Calculations on Cl4 F4 K3 Rb1 [Amm2, #38] with r2SCAN yield an average electron effective mass of 1.70 m_e.